Simulation summary

According to vdW-DF-C09, MgPd2Zn3 (P6/mmm) has an electronic DOS in a window of about ±0.2 eV centered on the Fermi energy of 0.310 states/eV per atom.